First-principles data

Within r2SCAN+D3(BJ), an arsenic atom occupying a tellurium lattice site (site 4 of 4) in TaV3Te8 (P-6m2, #187) (1 in 24) is found to have an a of 3.657 angstrom, a lattice constant c of 27.07 angstrom, an average distance from the dopant site to its 3 nearest neighbors of 2.519 angstrom and a ΔV_atom/V_atom of 0.588 %.
Within hybrid DFT (HSE06), Cu2MnSiSe4 (Pmn21, #31) is found to have an a of 7.963 angstrom, a unit-cell edge length b of 6.820 angstrom and a lattice constant c of 6.535 angstrom.